DFT results

1. HfTiAg4Al2 [P-6m2], at the lattice parameters of HfTiPd4Al2: r2SCAN meta-GGA mean nearest-neighbour distance 2.610 Å, average Ag-site bond length (11 nearest neighbors) 2.747 Å
2. Ca6PtAg [Amm2], +1.5% uniaxial strain along [010]: r2SCAN meta-GGA lowest ω_opt(Γ) (< 0 if imaginary) 56.31 1/cm
3. GeSiCSn [Cc], at 10 GPa: DFT (PBEsol) V/N 16 Å³/atom
4. Ga2Al3PBi4 [R3m]: SevenNet-0 (machine-learned potential) Hill shear modulus 13.41 GPa, Young's modulus E in the Hill approximation 36.29 GPa, elastic stiffness coefficient c11 57.01 GPa, elastic stiffness coefficient c12 30.98 GPa, elastic stiffness coefficient c13 31.52 GPa, elastic stiffness coefficient c33 69.40 GPa
5. SrPbHf2O6 [Imm2]: DFT (PBEsol) transverse elastic wave velocity in the polycrystal 2.976 km s⁻¹, Debye characteristic temperature from elastic data 413.6 K
6. TiS [P63/mmc], (10-10) biaxial strain, ε = -2.4%: vdW-DF3-opt1 (remark: without LO-TO splitting) highest-frequency Γ mode without LO–TO splitting 379 1/cm
7. PNO2F6 [Cmmm], at 2 GPa: DFT-LDA calculated lowest direct bandgap 3.149 eV
8. Ga2S2Se [Imm2]: r2SCAN meta-GGA heat of formation -0.8 eV/atom
9. CuAg [Pmmn]: EAM (force field) Hill shear modulus 28.29 GPa, Young's modulus E in the Hill approximation 78.21 GPa, νH 0.382, polycrystalline longitudinal sound velocity 3.946 km s⁻¹, transverse elastic wave velocity in the polycrystal 1.723 km s⁻¹, Debye characteristic temperature from elastic data 235.2 K
10. WPt2Ni [I4/mmm], at the lattice parameters of TaPt2Ni: DFT (PBEsol) bulk resistivity × MFP, directional mean 11.85 10⁻¹⁶ Ω m², basal-plane ρλ 10.07 10⁻¹⁶ Ω m², product of resistivity and electron mean free path along the c direction 18.30 10⁻¹⁶ Ω m²
11. Zr2Si2TeSe [P4mm], (110) biaxial strain, ε = +1%: mBEEF (remark: doubtful: it relaxed to a cell whose proportions differ from the given one's by over 8%) density of states N(E) averaged over approximately EF ± 0.2 eV 0.238 states/eV per atom, strain energy Es 1.009 meV per atom, direction-averaged in-plane stress σip (positive for tension) 0.860 GPa
12. CoGaGe [F-43m]: DFT (PBEsol) bulk modulus B0 140 GPa
13. LaPdBi2 [P4/nmm]: HSE06 hybrid DFT V/N 27 Å³/atom
14. Rb2TiF4Cl2 [C2/m]: DFT (PBEsol) V/N 21 Å³/atom
15. Cu2IrAg [P4/mmm]: r²SCAN+SOC density of states N(E) averaged over approximately EF ± 0.2 eV 0.542 states/eV per atom
16. CdHgZnS3 [Pmm2]: Stillinger-Weber (force field) bulk modulus B0 68 GPa
17. Mg2BeP2 [P3m1]: r2SCAN meta-GGA me* 0.72 m_0
18. AgCuIn2Te4 [I-42m]: PET-OMat-S (machine-learned potential) bulk modulus B0 40 GPa
19. Ga5Al2P3Sb4 [R3m], under 1.5 GPa: r2SCAN meta-GGA V/N 25 Å³/atom
20. AlPbP [R3m]: SCAN+rVV10 heat of formation -0.3 eV/atom
21. PbSn3Te3Se [Amm2]: DFT (PBEsol) heat of formation -0.3 eV/atom
22. TiRuIrAl [F-43m]: rev-vdW-DF2 lowest ω_opt(Γ) (< 0 if imaginary) 211.8 1/cm
23. hexagonal Mn3Ge: WC net spin moment 2.0 Bohr magnetons per atom [expt.: Mn3Ge (D0_22, I4/mmm): saturation moment per atom = 0.23 μB (298 K, composition Mn3.4Ge)]
24. Cd3ZnO4 [P-43m], (110) biaxial strain, ε = +0.5%: DFT (PBEsol) strain energy Es 0.289 meV per atom, direction-averaged in-plane stress σip (positive for tension) 0.631 GPa